DFT results

Within DFT (r2SCAN), HfAlB4 (P6/mmm) is found to have an atomic volume of 9 Å³ per atom.
NaNi2O4 (Imma) was studied in r2SCAN+U, where its ρ_calc equals 4.68 g/cm3 and its energy relative to competing phases equals 88 meV/atom.
Within hybrid DFT (HSE06), monoclinic tristrontium tungstate (P2₁/c) is found to have a computed lowest direct bandgap of 4.61 eV.
the (101̄) monoclinic GaPt₃Ti₃GeSi surface (Cm) was studied in DFT (r2SCAN), where its surface energy γ equals 1.9 J/m^2.
Within r2SCAN+rVV10, NaLiCa4Sb2O2 (P-4m2) is found to have an atomic volume of 22 Å³ per atom.
Within DFT (r2SCAN), tetragonal ThLa₂H₆ (I4/mmm) is found to have a net spin moment of 0.0 μB/atom.
The (01-12) surface of LiSc2Ni2CuSn2 (R3m) (no spin) was studied in DFT (r2SCAN), where its surface energy γ equals 1.4 J/m^2.
Within strained cells' stresses (r2SCAN+rVV10), monoclinic In₅CsTe₈ (P2) (temperature: 600, bands: hse06, carriers: holes, doping: 19) is found to have a longitudinal (P-wave) modulus fed into AMSET of 32 GPa.
Within rev-vdW-DF2, Sn2NbSe2 (P63/mmc) is found to have a net spin moment of 0.0 μB/atom.
Within r2SCAN+U, monoclinic V₁₂Ir₈Rh₃AlO₄₈ (C2/m) is found to have a K0 of 110 GPa.
Within r2SCAN+rVV10, from the optical spectrum, orthorhombic Bi₂SnNa₃ (Pmma) is found to have a Drude plasma energy ħω_p of 7.02 eV.
Within r2SCAN+rVV10, tetragonal GaBeCdCuTe₄ (I4̄) is found to have a net spin moment of 0.0 μB/atom.